Fe6Ga2N (Fm-3m) by HSE -> net spin moment 2.07 μ_B/atom
PdSe (P63/mmc) by HSE (remark: doubtful: it includes the strain energy of another functional's geometry) -> relative energy E_rel (reference: R-3m structure) -61.87 meV atom⁻¹
FrKMnF5 (Pmmm) by r²SCAN -> atomic volume 19.8 Å^3/atom
Mg4NiRhCo2Sb4 (I222) by PBEsol+DMFT -> largest lasting magnetic moment of any d shell in the paramagnetic regime 0.597 μ_B, largest instantaneous d-shell magnetic moment 1.421 μ_B, quasi-particle mass in units of the bare band mass 1.804